Computed values

[HSE06] Al2CaO4 (P2_1/m): minimum distance between any two atoms = 1.874 Å
[r²SCAN] PbSe2Sr (P4/mmm), indium-for-lead substitution, substituted fraction x = 1/8 (remark: doubtful): net magnetic moment of the simulation cell (spin only) = 0.500 Bohr magnetons, largest single-site spin moment (m_max) = 0.135 Bohr magnetons